Computed values

r²SCAN predicts that Al3GaAsSb3 (Pmm2) has a formation energy of -0.31 eV per atom.

r²SCAN gives rhombohedral As4 B4 In1 N1 (R3m) a formation energy of -0.13 eV per atom.

GGA-PBEsol predicts that tetragonal Ag2 Al1 Cu1 (I4/mmm) has a formation energy of -0.07 eV per atom.

PBEsol+D3(BJ) gives hexagonal Ca1 Cu2 Zn3 (P6/mmm) (remark: doubtful: it includes the strain energy of another functional's geometry) a formation energy of -0.19 eV per atom.

GGA-PBEsol predicts that trigonal lithium hexafluorobismuthate (P312) has a formation energy of -2.17 eV per atom.

MACE-MPA-0 (machine-learned potential) predicts that tetragonal B2 Ba1 Rh2 (I4/mmm) has a formation energy of -0.49 eV per atom.

GGA-PBEsol gives orthorhombic H1 N1 Sr1 (Pnma) a formation energy of -0.77 eV per atom.

AM05 predicts that tetragonal Hf1 Ni1 Rh2 (P4/mmm) has a formation energy of -0.68 eV per atom.

MACE-MPA-0+D3(BJ) (machine-learned potential) predicts that monoclinic Al1 Bi1 Ca1 O4 (C2/m) has a formation energy of -2.48 eV per atom.

HSE gives monoclinic Al1 As1 La1 P1 (Cm) a formation energy of -0.97 eV per atom.

r²SCAN gives monoclinic F2 Mg4 O3 (C2/m) a formation energy of -3.18 eV per atom.

r2SCAN+D3(BJ) predicts that triclinic Ag1 Cd1 Cu1 Ge1 S2 Te2 (P1) (remark: doubtful: it includes the strain energy of another functional's geometry) has a formation energy of -0.33 eV per atom.

GGA-PBEsol gives tetragonal B1 Ga4 Sb5 (I-4) a formation energy of 0.01 eV per atom.

GGA-PBEsol gives tetragonal Au1 I4 Li2 Na1 (I-42m) a formation energy of -1.01 eV per atom.

r²SCAN gives trigonal As6 C6 Mn2 Ru1 (P-31m) a formation energy of 1.14 eV per atom.

r2SCAN+SOC predicts that SrPd2In (P63/mmc) has a formation energy of -0.70 eV per atom.

RPA@r2SCAN predicts that TiSnO4 (I-4m2) has a formation energy of -2.47 eV per atom.

BLYP predicts that Na2Al2OSe3 (C2) (remark: doubtful: it includes the strain energy of another functional's geometry) has a formation energy of -1.58 eV per atom.

GGA-PBEsol gives K2CdCl4 (C2/m) a formation energy of -1.64 eV per atom.

r2SCAN+rVV10 predicts that trigonal S1 Se4 Te1 Zn6 (P3m1) has a formation energy of -0.78 eV per atom.

LDA gives tetragonal Ag2 Pb1 Te4 Zn1 (I-4) (remark: doubtful: it includes the strain energy of another functional's geometry) a formation energy of -0.07 eV per atom.

SG4 gives tetragonal Cu1 Ga3 P2 Se2 (P-4m2) a formation energy of -0.39 eV per atom.

r2SCAN+D3(BJ) gives orthorhombic H2 I1 K1 (Pmmn) (remark: doubtful: it includes the strain energy of another functional's geometry) a formation energy of -0.92 eV per atom.

GGA-PBEsol predicts that orthorhombic K1 Te3 V1 (C222<sub>1</sub>) has a formation energy of -0.51 eV per atom.